Calculated properties

r2SCAN ΔSCF on r2SCAN+rVV10 geometries gives a C atom (in CO; bonded to O, and to 3 Cu of the surface; one of 2 alike) of the adsorbed product of the step Co(C5H5)(CO)* → Co(C5H5)* + CO* (earlier: CoCp(CO)2 dissociates at its bond to CO) on adsorbate-free Cu (111) facet (adsorbate coverage of 1.14 per nm²) (remark: its lab check passed, but had no case like this; may be in another magnetic state; the product may have lower forms) a core-level C 1s binding energy (from the Fermi level, calibrated to one measured line) of 285.62 eV.

PBEsol ΔSCF on r2SCAN+rVV10 geometries predicts that a C atom (bonded to O and W, and to O of the surface) of intact adsorbed W(CO)6 on clean monoclinic ZrO2(-111) slab (adsorbate coverage of 0.75 per nm²) (remark: its lab check passed, but had no case like this; less sure, as electrons probably drifted into a level that the hole pulls down) has a core-level C 1s binding energy (from the vacuum level of the adsorbate-free surface, calibrated to one measured line) of 292.06 eV.

PBEsol ΔSCF on r2SCAN+rVV10 geometries predicts that a C atom (bonded to 3 H and C; one of 2 alike) of intact adsorbed acetone on adsorbate-free Co (0001) facet (adsorbate coverage of 1.19 per nm²) has a core-level C 1s binding energy (from the Fermi level, calibrated to one measured line) of 284.45 eV.

RPBE ΔSCF on r2SCAN+rVV10 geometries gives a C atom (in CH3; bonded to 3 H, and to Al of the surface) of the adsorbed product of the step Pt(MeCp)Me3 → Pt(MeCp)Me2* + Me* on adsorbate-free Al (111) facet (adsorbate coverage of 0.91 per nm²) (remark: its lab check passed, but had no case like this; the product may have lower forms) a core-level C 1s binding energy (from the Fermi level, calibrated to one measured line) of 283.14 eV.

PBEsol ΔSCF on r2SCAN+rVV10 geometries predicts that a C atom (in C8H21N2Si; bonded to N and 3 C; one of 2 alike) of reacted SiH2(NHtBu)2 (split into C8H21N2Si (on Cu and O) and OH (with O from the slab, with no bond to the surface)) on clean Cu2O(111) surface (adsorbate coverage of 0.81 per nm²) (remark: its lab check passed, but had no case like this; another termination may be more stable; the surface is metastable, as it has a lower form; includes a rearrangement of the slab; other products may be lower) has a core-level C 1s binding energy (from the vacuum level of the adsorbate-free surface, calibrated to one measured line) of 291.61 eV.

PBEsol ΔSCF on r2SCAN+rVV10 geometries predicts that a C atom (bonded to 3 H and N; one of 2 alike) of intact adsorbed HNMe2 on clean monoclinic HfO2(-111) slab (adsorbate coverage of 0.76 per nm²) (remark: its lab check passed, but had no case like this) has a core-level C 1s binding energy (from the vacuum level of the adsorbate-free surface, calibrated to one measured line) of 291.26 eV.

PBEsol ΔSCF on r2SCAN+rVV10 geometries predicts that a C atom (bonded to H and 2 C, and to Mo of the surface; C-C 1.48 to 1.50 Å, C-surface Mo 2.15 Å) of intact adsorbed Mo(C6H6)2 on adsorbate-free Mo (110) facet (adsorbate coverage of 0.89 per nm²) (remark: its lab check passed, but had no case like this; partly dissociated, with a bond stretched by over 18%) has a core-level C 1s binding energy (from the Fermi level, calibrated to one measured line) of 283.70 eV.

HSE06 ΔSCF on r2SCAN+rVV10 geometries predicts that a C atom (in C5H5; bonded to 2 H and 2 C) of reacted MgCp2 (turned into C10H10ClMg (with Cl from the slab, on Cl and Si)) on (2×1)-reconstructed Si0.5Ge0.5(100) with each dimer atom capped by a single Cl (adsorbate coverage of 0.82 per nm²) (remark: its lab check passed, but had no case like this; one random arrangement of the alloy; other products may be lower) has a core-level C 1s binding energy (from the vacuum level of the adsorbate-free surface, calibrated to one measured line) of 290.34 eV.

r2SCAN ΔSCF on r2SCAN+rVV10 geometries predicts that a C atom (bonded to 3 H and Si; C-Si 1.88 Å; one of 2 alike) of intact adsorbed SiMe3(NMe2) on bare (111) surface of cubic bixbyite In2O3 (adsorbate coverage of 0.56 per nm²) (remark: its lab check passed, but had no case like this) has a core-level C 1s binding energy (from the vacuum level of the adsorbate-free surface, calibrated to one measured line) of 289.86 eV.

PBEsol ΔSCF on r2SCAN+rVV10 geometries predicts that a C atom (in C6H12NSi2; bonded to 3 H and Si; C-Si 1.86 Å) of reacted SiMe3(NHSiMe3) (split into C6H12NSi2 (on Ti) and 7 × H (on Ti)) on adsorbate-free Ti (0001) facet (adsorbate coverage of 0.84 per nm²) (remark: its lab check passed, but had no case like this; other products may be lower; the hole is probably overscreened in this small cell; a charge-transfer final state, so the main line may lie higher) has a core-level C 1s binding energy (from the Fermi level, calibrated to one measured line) of 284.76 eV.

HSE06 ΔSCF on r2SCAN+rVV10 geometries gives a C atom (in C2H6Al; bonded to 3 H and Al; C-Al 1.95 Å) of the adsorbed product of the step AlMe3 → AlMe2* + Me* on bare r-TiO2(110) (rutile phase) (adsorbate coverage of 0.87 per nm²) (remark: its lab check passed, but had no case like this; the product may have lower forms) a core-level C 1s binding energy (from the vacuum level of the adsorbate-free surface, calibrated to one measured line) of 288.49 eV.

r2SCAN ΔSCF on r2SCAN+rVV10 geometries gives a C atom (bonded to 3 H and C) of intact adsorbed EtOH on ZnO(10-10) (wurtzite), fluorinated, 11.9 F per square nanometre (adsorbate coverage of 0.75 per nm²) (remark: its lab check passed, but had no case like this; the surface is metastable, as it has a lower form) a core-level C 1s binding energy (from the vacuum level of the adsorbate-free surface, calibrated to one measured line) of 290.83 eV.

HSE06 ΔSCF on r2SCAN+rVV10 geometries gives a C atom (in C6H18HfN3; bonded to 3 H and N; one of 6 alike) of the adsorbed product of the step N-H* + Hf(NMe2)4 → N-Hf(NMe2)3* + HNMe2 on GaN (10-10) face with all top gallium sites singly occupied by NH2 and all top nitrogen sites singly occupied by hydrogen (adsorbate coverage of 1.01 per nm²) (remark: its lab check passed, but had no case like this; the product may have lower forms) a core-level C 1s binding energy (from the vacuum level of the adsorbate-free surface, calibrated to one measured line) of 289.43 eV.

PBEsol ΔSCF on r2SCAN+rVV10 geometries predicts that a C atom (bonded to 3 H and O; one of 3 alike) of intact adsorbed Si(nPr)(OMe)3 on adsorbate-free Ru (0001) facet (adsorbate coverage of 0.63 per nm²) (remark: its lab check passed, but had no case like this) has a core-level C 1s binding energy (from the Fermi level, calibrated to one measured line) of 286.22 eV.

r2SCAN ΔSCF on r2SCAN+rVV10 geometries gives a C atom (bonded to 3 H and Al) of intact adsorbed AlMe2(OiPr) on beta-Si3N4 (0001) (clean surface) (adsorbate coverage of 0.67 per nm²) (remark: its lab check passed, but had no case like this; the surface is metastable, as it has a lower form; at best metastable, as a reacted form is lower) a core-level C 1s binding energy (from the vacuum level of the adsorbate-free surface, calibrated to one measured line) of 290.28 eV.

r2SCAN ΔSCF on r2SCAN+rVV10 geometries gives a C atom (bonded to 3 H and Al) of intact adsorbed AlMeCl2 on α-cristobalite SiO2(101) surface with 2.4 OSi(CH3)3 and 2.4 OH groups per nm² (adsorbate coverage of 0.61 per nm²) (remark: its lab check passed, but had no case like this; one of several forms of this termination) a core-level C 1s binding energy (from the vacuum level of the adsorbate-free surface, calibrated to one measured line) of 288.32 eV.

r2SCAN ΔSCF on r2SCAN+rVV10 geometries gives a C atom (in C4H12NSi; bonded to 3 H and N; C-N 1.46 Å) of reacted SiMe2(NMe2)2 (split into C4H12NSi (on Ta) and C2H6N (on Ta)) on bare θ-TaN(0001), ending in Ta (coverage 1.12 per nm²) (remark: its lab check passed, but had no case like this; the surface is metastable, as it has a lower form; other products may be lower) a core-level C 1s binding energy (from the Fermi level, calibrated to one measured line) of 285.76 eV.

RPBE ΔSCF on r2SCAN+rVV10 geometries gives a C atom (in CO; bonded to O, and to Pt of the surface) of the adsorbed product of the step Ru(dmbd)(CO)3 → Ru(dmbd)(CO)2* + CO* (dmbd = 2,3-dimethylbutadiene) on Pt(111)-(2×2) with 0.25 ML of O in fcc sites (adsorbate coverage of 0.94 per nm²) (remark: its lab check passed, but had no case like this; the program warned about the relaxation's electronic state; the product may have lower forms) a core-level C 1s binding energy (from the Fermi level, calibrated to one measured line) of 286.46 eV.

PBEsol ΔSCF on r2SCAN+rVV10 geometries gives a C atom (in CHO2; bonded to H and 2 O) of reacted HCOOH (split into CHO2 (on Y) and H (on O)) on fluorinated (111) surface of cubic bixbyite Y2O3 with 3.1 bridging F atoms per nm² (adsorbate coverage of 0.52 per nm²) (remark: its lab check passed, but had no case like this; other products may be lower; less sure, as electrons probably drifted into a level that the hole pulls down) a core-level C 1s binding energy (from the vacuum level of the adsorbate-free surface, calibrated to one measured line) of 293.31 eV.

RPBE ΔSCF on r2SCAN+rVV10 geometries predicts that a C atom (bonded to 3 H and N; one of 8 alike) of intact adsorbed Zr(NMe2)4 on clean NiSi(010) (Pnma setting, b the shortest axis) (adsorbate coverage of 0.44 per nm²) (remark: its lab check passed, but had no case like this; the thin slab distorts; the surface is metastable, as it has a lower form; partly dissociated, with a bond stretched by over 18%; a charge-transfer final state, so the main line may lie higher) has a core-level C 1s binding energy (from the Fermi level, calibrated to one measured line) of 285.94 eV.

r2SCAN ΔSCF on r2SCAN+rVV10 geometries predicts that a C atom (bonded to 3 H and C) of intact adsorbed EtNH2 on clean RuAl(110) surface (adsorbate coverage of 1.00 per nm²) (remark: its lab check passed, but had no case like this) has a core-level C 1s binding energy (from the Fermi level, calibrated to one measured line) of 284.91 eV.

HSE06 ΔSCF on r2SCAN+rVV10 geometries gives a C atom (bonded to O and Co; C-O 1.14 Å, C-Co 1.78 Å; one of 3 alike) of intact adsorbed dicobalt hexacarbonyl tert-butylacetylene on bare, unpassivated (0001) surface of the α polymorph of Al2O3 (adsorbate coverage of 0.73 per nm²) (remark: its lab check passed, but had no case like this; a bond of the surface opens; less sure, as electrons probably drifted into a level that the hole pulls down) a core-level C 1s binding energy (from the vacuum level of the adsorbate-free surface, calibrated to one measured line) of 293.54 eV.

r2SCAN ΔSCF on r2SCAN+rVV10 geometries gives a C atom (in C6H14N; bonded to 3 H and C; one of 4 alike) of the adsorbed product of the step SiH3* → SiH2* + H* (earlier: SiH3(NiPr2) dissociates at its bond to NiPr2) on clean TiN(100) surface (adsorbate coverage of 0.86 per nm²) (remark: its lab check passed, but had no case like this; the product may have lower forms; the hole is probably overscreened in this small cell) a core-level C 1s binding energy (from the Fermi level, calibrated to one measured line) of 285.50 eV.

PBEsol ΔSCF on r2SCAN+rVV10 geometries predicts that a surface C atom (bonded to 3 C, and to O of the adsorbate; level with the adsorbate-free surface's top heavy atom) beside reacted atomic O (turned into OH (with H from the slab, on C)) on diamond(100)-(2×1), with one H on each dimer atom (adsorbate coverage of 0.99 per nm²) (remark: other products may be lower) has a core-level C 1s binding energy (from the vacuum level of the adsorbate-free surface, calibrated to one measured line) of 290.01 eV and a core-level C 1s binding-energy shift (relative to the substrate's own line) of 1.53 eV.